Computed values

## Cs$_{2}$GeCl$_{5}$Br (I4mm)
DFT (r2SCAN) results
arithmetic mean of the Voigt and Reuss shear moduli: 6.68 GPa
aggregate Young's modulus Y (VRH): 16.97 GPa
elastic stiffness c11: 22.79 GPa
elastic stiffness c12: 5.90 GPa
elastic stiffness c13: 9.05 GPa

## GaAs$_{5}$Se$_{6}$Te$_{3}$ (P3m1), biaxially strained by +3% in the (0001) plane
r2SCAN+D3(BJ) results
calculated E$_{g}$^dir: 0.472 eV

## CuTa2Sb3 (P-4m2)
rev-vdW-DF2 results
average volume per atom: 20.3 Å³ per atom

## TaNb$_{3}$C$_{4}$ (Pm-3m)
PET-MAD-S 1.6 (machine-learned potential) results
bulk modulus B: 221 GPa